Computed values

1. α-cristobalite SiO2(101) with a single-silanol surface concentration of 4.9 × 10¹⁴ cm⁻², reaction O-B(OMe)2* + H2O → O-B(OH)(OMe)* + MeOH (co-reactant's ligand exchange; following O-H* + B(OMe)3 → O-B(OMe)2* + MeOH; the grafted B is bonded to one O of the surface), slab area 1.63 nm² per cell: r2SCAN+rVV10 (remark: not checked against measurements) binding energy of the reactant to the surface (negative if bound) -0.77 eV, ΔE from infinitely separated reactants to infinitely separated products 0.33 eV, reaction energy from separated reactants to separated products at the most favorable site found 0.03 eV, energy of the adsorbed products relative to the separated reactants, prior to desorption -0.49 eV, volatile by-product desorption energy 0.82 eV